rhombohedral Lu$_2$Ti$_2$N$_3$ (R$\bar{3}$m, rhombohedral) by r2SCAN -> ΔE$_f$ -1.68 eV/atom
orthorhombic Ca$_6$Cu$_6$BiSbP$_4$ (Amm2, orthorhombic) by r2SCANh -> ΔE$_f$ -0.72 eV/atom
orthorhombic CdZnSeS (Pmc2$_1$, orthorhombic) by r2SCAN+rVV10 -> ΔE$_f$ -0.81 eV/atom
Ta6N5 (R-3m) by r2SCAN -> ΔE$_f$ -1.18 eV/atom
trigonal Ca$_9$Sb$_2$Te$_6$ (P$\bar{3}$1m, trigonal) by r2SCAN+rVV10 -> ΔE$_f$ -1.64 eV/atom
triclinic Gd$_8$Fe$_7$O$_{24}$ (P$\bar{1}$, triclinic) by r2SCAN -> ΔE$_f$ -2.72 eV/atom
Ba4La2Fe3GaO12F2 (Pmma) by r2SCAN+U -> ΔE$_f$ -2.89 eV/atom
monoclinic HfZrF$_8$ (C2, monoclinic) by r2SCAN -> ΔE$_f$ -4.05 eV/atom